| Crystal | Space group | System | Functional | Result |
|---|---|---|---|---|
| tetragonal S2 Te1 Zn3 | I-4m2, tetragonal | +3.6% biaxial strain in the (001) plane | hybrid DFT (HSE06) | strain normal to the (001) plane -4.409 % |
| kesterite Ag2ZnSiS4 | - | - | MS-PBEl | mean electron mass 0.22 m_e |
| SrAu2P | I-4m2 | - | PET-OMat-S (machine-learned potential) | lowest optical phonon at the zone centre (negative if imaginary) 59.53 cm⁻¹ |
| Ti2TaAlC2 | P3m1 | - | DFT-PBEsol | volume 12.7 Å³/atom |
| rhombohedral H2 Hf1 Te1 | R3m, rhombohedral | - | DFT-PBEsol | energy of formation -0.61 eV/atom |
| cubic Pd1 Pt1 Ti1 Y1 | F-43m, cubic | on the lattice of YScPtPd | MS2 | calculated band gap 0.00 eV |
| monoclinic Ag2 B2 S3 Se1 | C2, monoclinic | - | PET-OMat-S (machine-learned potential) | shear modulus (Hill average) 24.18 GPa; Young's modulus (Hill average) 66.16 GPa; Poisson's ratio (Hill average) 0.368; longitudinal speed of sound in a polycrystal 4.799 km/s; transverse speed of sound in a polycrystal 2.191 km/s; elastic Debye temperature 285.9 K |
| monoclinic Au2 Cs3 P2 Rb1 | Pm, monoclinic | - | DFT-PBEsol | elastic Debye temperature 112.3 K |